Simulation summary

Ti3Nb3Ir2 (Pmm2), neutral vacant titanium site (site 2 of 2), simulation box of 32 atoms | optB88-vdW | average DOS within approximately ±0.4 eV of the Fermi level 0.949 states/eV per atom
Zn3SSeTe (Imm2) | rSCAN | average electron effective mass 0.14 m0
HfZrSn (P4/nmm), (001)-oriented surface, 7.9 Å thick | r2SCAN meta-GGA | average DOS within approximately ±0.2 eV of the Fermi level 0.627 states/eV per atom
Sc4Rh2Ga (R-3m), (0001)-oriented surface, 7.3 Å thick | r2SCAN meta-GGA | mean distance to the closest neighbouring atom 2.757 Å | film thickness (nucleus to nucleus) 5.586 Å | shortest interatomic distance 2.729 Å
RuCoNiAl (I-4m2) | r2SCAN meta-GGA | average DOS within approximately ±0.2 eV of the Fermi level 0.735 states/eV per atom | Fermi-surface average of vF 3.338 10⁵ m/s | electron spin polarization in an energy window around EF -48.56 % | largest on-site spin moment 1.805 μ_B
Bi2Si3O9 (P63/m), titanium atom occupying a bismuth lattice site, substituted fraction x = 1/4 | r2SCAN meta-GGA (remark: doubtful) | theoretical widest band gap in the vicinity of the Fermi level 2.437 eV
InSe, (001) slab, around 9 Å in thickness | DFT (PBEsol) | theoretical band gap 0.00 eV
Mg3BN3 (P4/mmm) | mTASK | average electron effective mass 0.34 m0